First-principles data

transition-state theory on HSE06-D3(BJ)//r2SCAN+rVV10 with a ωB97M-V cluster correction run on α-cristobalite SiO₂(101) surface with a single-silanol density of 4.9 nm⁻², reaction O-WF5* + AlMe3 → O-WMeF4* + AlMe2F (ligand swap with a co-reactant; following O-H* + WF6 → O-WF5* + HF; the grafted W is bonded to one O of the surface), surface cell area 1.63 nm² (remark: not checked against measurements; a higher saddle may lie on the way; a lower path may exist) finished: lg(r/s⁻¹) per free surface site, gas → TS, 1 Torr, 200 °C = -1.8, lg(r/s⁻¹) per free surface site, gas → TS, 1 Torr, 300 °C = -1.7, lg(r/s⁻¹) per free surface site, gas → TS, 1 Torr, 400 °C = -1.6, log10(k/s⁻¹) from the adsorbed state at 100 °C = -2.4, log10(k/s⁻¹) from the adsorbed state at 200 °C = 0.6, log10(k/s⁻¹) from the adsorbed state at 300 °C = 2.5